Simulation summary

Task: estimate the LAK on r2SCAN geometries result for an O atom (neighbours Zn at 1.97 Å (which has 4 O), In at 2.04 Å (5 O), In at 2.05 Å (3 O); 5.2 Å from the defect) at an O vacancy holding one H (charge 0; as H on metal; the missing O was bonded to 2 Ga and 2 Zn; nearest metals Ga at 1.7 Å, Zn at 2.5 Å, Ga at 2.9 Å, In at 3.3 Å and Zn at 3.5 Å) in low-density amorphous InGaZnO₄ (5.24 g/cm³) (remark: a learned potential made the glass; this form is never the stable one in HSE06).
Answer: spin-up minus spin-down s-electron count in the atomic PAW sphere 0.008 electrons and α minus β p-electron population in the atom's PAW sphere 0.071 electrons